Simulation summary

formula & space group & system & functional & distance from the H atom to its nearest neighbour, B (charge +1) [Å] & displacement of the H atom from the lattice site (charge +1) [Å] & distance from the H atom to its nearest neighbour, B (charge 0) [Å] & displacement of the H atom from the lattice site (charge 0) [Å] & distance from the H atom to its nearest neighbour, B (charge -1) [Å] & displacement of the H atom from the lattice site (charge -1) [Å] \\
\hline
cubic BAs & F-43m & H on As's site & HSE & 1.21 & 0.89 & 1.19 & 0.97 & 1.19 & 0.93 \\